Calculated properties

r²SCAN run on a-InGaZnO4 (low density, 5.53 g/cc), In atom (bonded to 5 O; 3.36 Å from the defect) at interstitial H (charge -1; as a hydroxyl; nearest metals Zn at 2.4 Å, Zn at 2.6 Å, In at 2.8 Å, Zn at 3.2 Å and In at 3.3 Å) (remark: not checked against measurements; a learned potential made the glass; metals trap two of the electrons, and in HSE06 such forms are almost never as stable as charge +1; without the cell's charged background, about 0.2 eV higher per unit of positive charge; with the core hole its sign may differ) finished: initial-state In 1s binding-energy shift (relative to its element's mean in the defect-free film) = -0.12 eV, initial-state In 1s binding-energy shift (relative to the same atom without the defect) = -0.03 eV